aqueous [Pt(C2H3N3)(OH)(H2O)2]⁺, square planar, singlet, ligand bound by 1 ring N, protonated at ring N; ligand, in any protonation state: 1,2,4-triazole | ωB97M-V/SMD//B3LYP-D4 with no outer waters | HOMO energy: -9.358 eV | LUMO energy (may be a diffuse state): 0.540 eV | continuum solvation energy: -321.0 kJ/mol | dipole moment (about the center of mass): 5.01 D
[TiO(C2H4O2)(H2O)4]²⁺(aq), distorted octahedral, singlet, ligand bound by 1 carboxyl O, protonated at carboxyl O; ligand, in any protonation state: acetate | ωB97M-V/SMD//B3LYP-D4 with no outer waters | HOMO energy: -11.518 eV | LUMO energy (may be a diffuse state): -0.198 eV | continuum solvation energy: -889.6 kJ/mol | dipole moment (about the center of mass): 8.17 D
[In(OH)2(H2O)4]⁺(aq), octahedral coordination, spin singlet | ωB97M-V/SMD//B3LYP-D4 with no outer waters | HOMO energy: -10.793 eV | LUMO energy (may be a diffuse state): 0.095 eV | continuum solvation energy: -381.3 kJ/mol | dipole moment (about the center of mass): 8.01 D
[WO3(C6H4O2)(H2O)]²⁻ anion in water, distorted octahedral, singlet, ligand bound by 2 phenolic O; ligand, in any protonation state: catecholate | ωB97M-V/SMD//B3LYP-D4 with no outer waters | HOMO energy: -7.421 eV | LUMO energy (may be a diffuse state): 0.999 eV | continuum solvation energy: -871.2 kJ/mol | dipole moment (about the center of mass): 12.12 D
[Co(C2H4NO2)(H2O)4]⁺(aq), octahedral, quartet, ligand bound by 1 amine N and 1 carboxyl O; ligand, in any protonation state: glycinate | ωB97M-V/SMD//B3LYP-D4 with no outer waters | HOMO energy: -9.597 eV | LUMO energy (may be a diffuse state): 0.492 eV | continuum solvation energy: -423.2 kJ/mol | dipole moment (about the center of mass): 17.60 D
[Hg(CH3N5)(OH)(H2O)2]⁺(aq), distorted seesaw, singlet, ligand bound by 1 ring N, protonated at ring N; ligand, in any protonation state: 5-aminotetrazolate | ωB97M-V/SMD//B3LYP-D4 with no outer waters | HOMO energy: -9.902 eV | LUMO energy (may be a diffuse state): 0.341 eV | continuum solvation energy: -343.8 kJ/mol | dipole moment (about the center of mass): 16.53 D
[TiCl2(H2O)4]²⁺(aq), octahedral coordination, spin singlet | ωB97M-V/SMD//B3LYP-D4 with no outer waters | HOMO energy: -11.559 eV | LUMO energy (may be a diffuse state): -2.320 eV | continuum solvation energy: -993.5 kJ/mol | dipole moment (about the center of mass): 17.76 D